First-principles data

MACE-MPA-0 (machine-learned potential) run on strontium titanium platinum oxide (Sr2TiPtO6) (I4/m), Ga at the Pt position (Ga_Pt), site fraction 1/4 finished: substitution energy E_sub = -3.22 eV
HSE12s+SOC run on LaNi2Al5 intermetallic (Immm), (010) facet, 10.5-Å-thick slab finished: work function = 3.96 eV
r2SCAN run on Hg3SeTe2 (Imm2), (010) surface, 6.8 Å film finished: γ_surf = 0.17 J m-2
SevenNet-l3i5 (machine-learned potential) run on W4ReMo3Sn4 intermetallic (Amm2) finished: transverse acoustic velocity v_T in polycrystalline form = 1.777 km/s, Θ_D (elastic) = 222.2 K